[HSE06] La4ZrN4 (R-3m): calculated VBM–CBM gap = 0.0 eV
[r²SCAN] Bi2InZr6 (P-62m, hexagonal): real relative permittivity (n² − k²) at 633 nm = -5.3, imaginary part of the dielectric function at 633 nm = 19